Simulation summary

Q: What does r²SCAN give for substitutional Si on the Ni sublattice at the Σ7 (321)/[-111] STGB in CsCl-type NiAl (one Ni atom replaced by solute per 0.92 nm² of GB, 0.5 Å from the boundary plane) (remark: not checked against measurements)?
A: The segregation energy from substitutional solution in the NiAl bulk (negative when the solute is bound) is -0.69 eV.

Q: What does r²SCAN give for Al-site S at the coincidence interface of NiAl(110) on O-terminated α-quartz SiO2(0001) (substituting on the most open Al site, one solute atom per 1.74 nm², matched at 15:8 surface cells, rotated by 30°, SiO2 strained by 2.9% and 0.8%) (remark: not checked against measurements; an idealized interface, with no sites tried inside the SiO2; the partner has distorted; a lower, rearranged form isn't counted; the solute relaxes over 1 Å off that site)?
A: The segregation energy from substitutional solution in the NiAl bulk (negative when the solute is bound) is -2.46 eV.